DFT results

ordered Zr0.5Ti1.5InN (P3m1)
functional: r2SCAN
unscreened plasma energy of free electrons: 3.00 eV
least unscreened plasma energy over polarisations: 2.27 eV
lowest plasmon: 14.37 eV
sunlight absorbed by an opaque piece: 45 %
daylight through a 10 nm film: 23 %
width of hyperbolic range: 0.00 eV